crystal	space group	functional	longest Cd–X distance (X = first-shell neighbor) [angstrom]
Sn3CdO4	Amm2	r2SCAN+D3(BJ)	2.266